We ran HSE06-D3//r2SCAN+rVV10 on HF adsorbed on α-cristobalite SiO2(101) with 2.4 OSiMe3 and 2.4 OH per nm² (coverage 0.61 per nm², intact) (remark: not checked against measurements; one of several forms of this termination) and found that its adsorption energy, defined as E(adsorbate/surface) − E(surface) − E(free adsorbate) is -0.61 eV.